| crystal | case | method | remark | core-level Ge 3d5/2 binding energy (from the vacuum level of the adsorbate-free surface, calibrated to one measured line) [eV] | core-level Ge 3d5/2 binding-energy shift (relative to the substrate's own line) [eV] | initial-state part of the Ge 3d5/2 shift (relative to the substrate's own line) [eV] | final-state (screening) part of the Ge 3d5/2 shift (relative to the substrate's own line) [eV] |
|---|---|---|---|---|---|---|---|
| bare Ge(100), with buckled dimers (p(2×2)) | surface Ge atom (bonded to 3 Ge, and to N of the adsorbate; 0.6 Å below the adsorbate-free surface's top heavy atom; one of 3 alike) beside the adsorbed product of the step Hf(NEtMe)4 → Hf(NEtMe)3* + NEtMe*, coverage 0.78 per nm² | r²SCAN ΔSCF on r²SCAN+rVV10 geometries | its lab check passed, but had no case like this; a 3p hole stands in for the 3d one; the product may have lower forms | 34.09 | 0.30 | 0.19 | 0.11 |